First-principles data

According to GGA-PBEsol, rhombohedral PbSnSSe in R3m (remark: without LO-TO splitting) has an ω_max(Γ) of 185 1/cm.